compound; system; method; remark; result
SiCH3 adsorbed on Ni/Si-terminated NiSi(010) (axes b < a < c); -; rev-vdW-DF2; this method missed its lab check; formation energy (gas-phase references: CH₄, SiH₄, H₂) -0.74 eV
clean (-111)-oriented monoclinic HfO₂ surface; "W atom (in F5W; bonded to 5 F, and to 2 O of the surface) of the adsorbed product of the step WF6 → WF5* + F*, coverage 0.76 per nm²"; PBEsol ΔSCF on r2SCAN+rVV10 geometries; "its lab check passed, but had no case like this; its calibration, in a metal, may not carry over; the product may have lower forms; less sure, as electrons probably drifted into a level that the hole pulls down; functionals disagree widely; less sure for a transition metal in a compound"; EB(W 4f7/2) (adsorbate-free surface E_vac = 0, calibrated to one experimental line) 41.89 eV
non-crystalline In-Zn oxide of metal composition In:Zn = 2:1; "O atom (bonded to 2 In and 2 Zn; to 2 In and 1 Zn without the defect; 2.47 Å from the defect) at interstitial H (charge -1; as H on metal; nearest metals In at 1.9 Å, In at 2.0 Å, Zn at 2.5 Å, Zn at 2.8 Å and In at 3.0 Å)"; r2SCAN; "not checked against measurements; a learned potential made the glass; usually not the lowest form at this charge; without the cell's charged background, about 0.2 eV higher per unit of positive charge; with the core hole its sign may differ"; "O 1s binding energy shift in the initial-state approximation, relative to the O mean in the pristine film -0.14 eV; defect-induced initial-state shift in the O 1s binding energy of the same atom -0.30 eV"
Si-N bond breaking in silicon nitride (modeled by the cluster Si(NHSiH₃)₂(NH₂)-NHSiH₃) by an aqueous F⁻/NH₄⁺ etchant; 3 further explicit waters, etchant at 1 mol/L, its parts already together, associative path; PBE0-D3(BJ)/SMD//B3LYP-D4; this method missed its lab check; "ΔG(isolated reactants → Si–N cleavage TS4) at 25 °C 33.1 kJ mol⁻¹; Gibbs free energy of the product complex relative to the separated reactants at 25 °C -29.7 kJ mol⁻¹"